Simulation summary

When Fe6O7 in R3 is calculated with r2SCAN+U, the magnetic moment per atom is 0.62 Bohr magnetons per atom.
We ran DFT (r2SCAN) on V2CH in P3m1 and found that its magnetic moment per atom is 0.00 Bohr magnetons per atom.